Calculated properties

Ta2WSn [P42/mmc], (211) surface by r2SCAN -> work function Φ 4.11 eV